Calculated properties

formula	symmetry	system	method	remark	result
rhombohedral Au5CuSn6	R-3, rhombohedral	Zn replacing Au (Zn_Au) (site 2 of 3), 10% Zn	GGA-PBEsol	-	density of states within about 0.4 eV of the Fermi level 0.354 states/eV per atom
trigonal Ta2NbC3	P-3m1, trigonal	neutral C self-interstitial (C_i), 24-atom cell	optB88-vdW	-	density of states within about 0.4 eV of the Fermi level 0.322 states/eV per atom
Hf5CN4	Immm	-	PW91	-	density of states within about 0.4 eV of the Fermi level 0.267 states/eV per atom
TaW6Mo	R-3m	neutral Mo vacancy, 32-atom cell	SCAN	-	density of states within about 0.4 eV of the Fermi level 0.480 states/eV per atom
orthorhombic WTiO4	Pmma, orthorhombic	-	r²SCAN	-	density of states within about 0.4 eV of the Fermi level 0.337 states/eV per atom
monoclinic Pt7PdGeSi7	Pm, monoclinic	neutral antisite Ge on the Pt sublattice (Ge_Pt) (site 3 of 5), 32-atom cell	SCAN	-	density of states within about 0.4 eV of the Fermi level 0.272 states/eV per atom
orthorhombic VWN2	Pmm2, orthorhombic	-	GGA-PBEsol	-	density of states within about 0.4 eV of the Fermi level 0.450 states/eV per atom
trigonal ordered Ge0.25Si1.75C	P3m1, trigonal	-	rev-vdW-DF2	-	density of states within about 0.4 eV of the Fermi level 0.192 states/eV per atom
hexagonal ordered Ti2Ga0.5Al0.5C	P-6m2, hexagonal	neutral antisite Ti on the Al sublattice (Ti_Al), 32-atom cell	AM05	-	density of states within about 0.4 eV of the Fermi level 0.506 states/eV per atom
monoclinic TiSn3Se8	P2/m, monoclinic	-	DFT-LDA	-	density of states within about 0.4 eV of the Fermi level 0.409 states/eV per atom
cubic CuIn5O8	F-43m, cubic	neutral vacancy on the In sublattice (V_In) (4-fold site), 28-atom cell	r2SCAN+rVV10	doubtful	density of states within about 0.4 eV of the Fermi level 0.504 states/eV per atom
HfZrMo2Si2	Pmc21	neutral O interstitial, 24-atom cell	vdW-DF-cx	-	density of states within about 0.4 eV of the Fermi level 0.459 states/eV per atom
alpha′-Ag3In	Pm-3m	-	GGA-PBE	doubtful: the k-mesh, or the interpolation on it, may be too coarse	density of states within about 0.4 eV of the Fermi level 0.339 states/eV per atom
trigonal Bi2Se	P-3m1, trigonal	-	r2SCAN+D3(BJ)-ATM	doubtful	density of states within about 0.4 eV of the Fermi level 0.421 states/eV per atom
monoclinic IrPt2PdSi4	Pm, monoclinic	neutral antisite Ir on the Pt sublattice (Ir_Pt) (next to 2 Pd, 2 Pt and 6 Si), 32-atom cell	GGA-PBE	-	density of states within about 0.4 eV of the Fermi level 0.232 states/eV per atom
orthorhombic Ti2CN	Cmmm, orthorhombic	Sn replacing Ti (Sn_Ti) (site 1 of 4), 12.5% Sn	WC	-	density of states within about 0.4 eV of the Fermi level 0.318 states/eV per atom
hexagonal ordered W0.25Mo0.75N	P-6m2, hexagonal	neutral vacancy on the N sublattice (V_N) (next to 3 Mo and 3 W), 32-atom cell	GGA-PBEsol	-	density of states within about 0.4 eV of the Fermi level 0.410 states/eV per atom
C15 NbCr2	-	Ti replacing Nb (Ti_Nb), 1 in 8	AM05	-	density of states within about 0.4 eV of the Fermi level 0.966 states/eV per atom
monoclinic PtPdSi2	P21/m, monoclinic	Ge replacing Si (Ge_Si) (site 1 of 2), 6.25% Ge	r²SCAN	-	density of states within about 0.4 eV of the Fermi level 0.244 states/eV per atom
CuPt-ordered GaAs0.5Sb0.5	R3m, rhombohedral	neutral Ga self-interstitial (Ga_i), 28-atom cell	GGA-PBE	doubtful	density of states within about 0.4 eV of the Fermi level 0.121 states/eV per atom
1T-PtSe2	P-3m1, trigonal	neutral H at an interstitial site (H_i), under +1.5% of biaxial strain in the (0001) plane, 27-atom cell	GGA-PBE	-	density of states within about 0.4 eV of the Fermi level 0.269 states/eV per atom
monoclinic HfTi5N6	P2/m, monoclinic	Pb replacing Ti (Pb_Ti) (site 3 of 3), 20% Pb	DFT-LDA	-	density of states within about 0.4 eV of the Fermi level 0.345 states/eV per atom
monoclinic ordered Hf0.5Zr0.5N	Pm, monoclinic	-	GGA-PBEsol	-	density of states within about 0.4 eV of the Fermi level 0.303 states/eV per atom
trigonal Ti3Mo3Al2C4	P3m1, trigonal	Nb replacing Mo (Nb_Mo) (site 3 of 3), 1 in 12	GGA-PBE	-	density of states within about 0.4 eV of the Fermi level 0.416 states/eV per atom
PtSSe	P3m1	-	r2SCAN+rVV10	doubtful	density of states within about 0.4 eV of the Fermi level 0.147 states/eV per atom
trigonal Hf3Se5Te	P3m1, trigonal	-	r2SCAN+rVV10	-	density of states within about 0.4 eV of the Fermi level 0.109 states/eV per atom
tetragonal TiVFe2	P4/mmm, tetragonal	Sc replacing Ti (Sc_Ti), under +1% of biaxial strain in the (001) plane, 12.5% Sc	GGA-PBEsol	-	density of states within about 0.4 eV of the Fermi level 0.896 states/eV per atom; spin polarisation near the Fermi level 35.09 %; net spin moment of the cell 4.849 μB; largest spin moment on one atom 0.533 μB
orthorhombic ordered Mo0.75W0.25Si2	Immm, orthorhombic	-	rSCAN	-	density of states within about 0.4 eV of the Fermi level 0.101 states/eV per atom
cubic KPb2	Fd-3m, cubic	-	r2SCAN+rVV10	doubtful	density of states within about 0.4 eV of the Fermi level 0.654 states/eV per atom
monoclinic Ge3C2	Cm, monoclinic	B replacing C (B_C) (site 3 of 4), 25% B	SCAN	-	density of states within about 0.4 eV of the Fermi level 0.113 states/eV per atom
rhombohedral HfNbCN	R3m, rhombohedral	Bi replacing Nb (Bi_Nb), 1 in 7	r²SCAN	-	density of states within about 0.4 eV of the Fermi level 0.284 states/eV per atom
tetragonal Li4RhH4	I4/m, tetragonal	O replacing H (O_H), 1 in 16	r²SCAN	-	density of states within about 0.4 eV of the Fermi level 0.125 states/eV per atom